Computed values

| Compound | Functional | Remark | Calculated band-gap energy [eV] |
|---|---|---|---|
| cubic ErH3 | hybrid DFT (HSE06) | 4f levels left out | 0.00 |